Simulation summary

* CdMgCa<sub>2</sub>Si<sub>4</sub>O<sub>12</sub> in No. 5: PET-OMat-S (machine-learned potential) CaMgSi<sub>2</sub>O<sub>6</sub>–CaCdSi<sub>2</sub>O<sub>6</sub> mixing energy (C2/c endmembers as reference) 6.568 meV atom⁻¹